WC run on Te (space group Pm-3m), (111) surface, 9.1 Å film (remark: doubtful: it includes the strain energy of another functional's geometry) finished: surface energy σ = 0.4 J/m2